Calculated properties

Sr6RhSb2, (10-10) film, about 8 Å thick (on the ordered crystal's own axes), with Ba for the outermost Sr / GGA-PBEsol / mean nearest-neighbour distance 3.221 angstrom / distance between the outermost atomic planes 6.809 angstrom / nearest-neighbor distance between a substituted site and the rest of the film 3.261 angstrom
BaMgPt2Al intermetallic (space group I-4m2), (100) face, 4.3 Å thick film / GGA-PBEsol / vacuum work function 2.77 eV